DFT results

| Crystal | System | Functional | Remark | IR band intensity per simulation cell (electric field along the surface normal) [km/mol] |
|---|---|---|---|---|
| α-cristobalite SiO2(101) with 4.9 single silanols per nm² | band of the Si-O stretch of OH bonded to Si (mixed with the motion of the slab's own bonds; one mode per cell) at the reacting site after the step O-HfCl3* + H2Se → O-HfCl2(SeH)* + HCl (earlier: HfCl4 binds at O-H and loses Cl as HCl), 1.6 nm² cell | r2SCAN+rVV10 | not checked against measurements; the product may have lower forms | 51 |